DFT results

Within r²SCAN ΔSCF on r²SCAN+rVV10 geometries, a C atom (in C4H8O; bonded to 3 H and C) of reacted butanal (inserted into a surface Si-O bond) on dried amorphous SiO2, with strained, exposed Si and 1.4 free OH per nm² (coverage 0.69 per nm²) (remark: its lab check passed, but had no case like this; one small patch, and a learned potential made the glass; the surface is metastable, as it has a lower form; other products may be lower) is found to have a C 1s binding energy (referenced to the vacuum level of the adsorbate-free surface, calibrated to one measured line) of 290.26 eV.
Within B2GP-PLYP-D3(BJ)//ωB97X-D3(BJ), the CF3CF2CFCF2CF3⁻ + F dissociation channel of electron attachment to an isolated C5F12 molecule (parent molecule: perfluoropentane) (remark: not checked against measurements) is found to have a thermochemical onset at 0 K of 2.02 eV.
Within PBE0-D3(BJ)/SMD//B3LYP-D4 with no outer waters, the aqueous conversion of [TiO(CH4N2O)(OH)2(H2O)2] (distorted octahedral, singlet, ligand bound by 1 carbonyl O) to [TiO(CH4N2O)(OH)2] (tetrahedral, singlet, ligand bound by 1 carbonyl O) (balanced by liquid water; ligand, in any protonation state: urea) (remark: not checked against measurements) is found to have a standard Gibbs energy change (ΔG°, 25 °C) of -14.5 kJ/mol.
Within r2SCAN meta-GGA, an O atom (bonded to 3 In and 1 Ga; 2.61 Å from the defect) at interstitial H (charge +1; as a hydroxyl; nearest metals Ga at 2.4 Å, Zn at 2.6 Å, Ga at 2.6 Å, In at 2.7 Å and In at 2.7 Å) in a-InGaZnO4 cooled at a rate of 270 × 10¹² K/s (remark: such values missed their lab check; a learned potential made the glass) is found to have a ¹⁷O C_Q of -2.47 MHz and an asymmetry parameter of the nuclear quadrupole interaction of 0.67.
the gas-phase protolysis Pt(acac)2 + HI → Pt(acac)I + Hacac (Hacac: acetylacetone (enol), acac: acetylacetonate) was studied in transition-state theory with Eckart tunneling on ωB97M-V//ωB97X-D3(BJ) (remark: this method missed its lab check on rates), where its decadic logarithm of the fraction of reactive collisions in the infinite-pressure limit at 100 °C equals -16.5, its decadic logarithm of the fraction of reactive collisions in the infinite-pressure limit at 200 °C equals -13.9, its decadic logarithm of the fraction of reactive collisions in the infinite-pressure limit at 300 °C equals -12.1 and its decadic logarithm of the fraction of reactive collisions in the infinite-pressure limit at 400 °C equals -10.8.
Al(N(CH3)2)3 adsorbed on Al-terminated γ-TiAl(110) was studied in rev-vdW-DF2, where its shortest bond from adsorbate Al to surface Al equals 2.83 Å, its nearest-neighbour Al_ads–Ti_surf distance equals 2.94 Å, its nearest-neighbour N_ads–Al_surf distance equals 2.01 Å, its maximum Al-N bond length within the adsorbate equals 2.04 Å and its maximum C-N bond length within the adsorbate equals 1.48 Å.
Within rev-vdW-DF2, Ni(CO)2 on Ni-terminated δ-Ni2Si(100), axes b < a < c is found to have a total net Bader charge summed over the adsorbate atoms of -0.42 e, a Δφ on adsorption at 1.05 nm² per adsorbate of 0.55 eV and a highest unscaled harmonic adsorbate frequency ω_max of 1894 cm⁻¹.
Butyl(dimethylamino)dimethylsilane adsorbed on Ru (0001), bare (in-plane cell area 1.01 nm²) was studied in r²SCAN+rVV10 (remark: crowded by its periodic images), where its shortest N–Ru distance between the molecule and the surface (N in the molecule, Ru in the surface) equals 2.33 Å, its maximum Si-N bond elongation upon adsorption equals 5 % and its net Bader charge on the adsorbed molecule equals -0.02 e.
A vacancy of Al next to a vacancy of As in zinc-blende AlAs (F-43m) (charge -2, atom: Al with 4 As at 2.40 to 2.50 Å, 3.9 Å from the defect) was studied in HSE06 ΔSCF on r²SCAN geometries (remark: such values missed their lab check, which had only other elements), where its ΔEB(Al 2p) relative to the perfect crystal equals -0.83 eV.
Within r²SCAN ΔSCF on r²SCAN+rVV10 geometries, a surface F atom (bonded to Hf; 0.5 Å below the adsorbate-free surface's top heavy atom; one of 2 alike) beside intact adsorbed pyridine on fluorinated monoclinic HfO2(-111), with 18.3 F per nm² (coverage 0.76 per nm²) (remark: its lab check passed, but had no case like this; the surface is metastable, as it has a lower form; a bond of the surface opens) is found to have a F 1s binding energy (referenced to the vacuum level of the adsorbate-free surface, calibrated to one measured line) of 691.15 eV.
the gas-phase reaction SiMe(OMe)3 → SiHMe(OMe)2 + HCHO was studied in PBE0-D3(BJ), where its transition-state imaginary wavenumber (magnitude) equals 418 cm⁻¹, its C···H separation in the TS structure for the bond undergoing scission equals 1.439 Å, its Si···O separation in the TS structure for the bond undergoing scission equals 2.252 Å and its dTS(Si-H), forming bond equals 1.607 Å.
the gas-phase insertion Si(CH3)3(N(CH3)2) + SiH2 → CH3N(CH3)Si(CH3)2SiH2CH3 was studied in transition-state theory with Eckart tunneling on r²SCAN-D4//ωB97X-D3(BJ) (remark: the same calculation in ωB97M-V missed its lab check on rates; may be far slower at low pressure), where its log10 of the high-pressure-limit rate constant (cm³ molecule⁻¹ s⁻¹) at 100 °C equals -15.6, its log10 of the high-pressure-limit rate constant (cm³ molecule⁻¹ s⁻¹) at 200 °C equals -15.5, its log10 of the high-pressure-limit rate constant (cm³ molecule⁻¹ s⁻¹) at 300 °C equals -15.4 and its log10 of the high-pressure-limit rate constant (cm³ molecule⁻¹ s⁻¹) at 400 °C equals -15.3.